| Compound | Symmetry | Theory | Formation energy referenced to the P-42m phases of Ag2CuVTe4 and Au2CuVTe4 [meV per atom] |
|---|---|---|---|
| AgAuCuVTe4 | P222 | r2SCAN+SOC | -0.331 |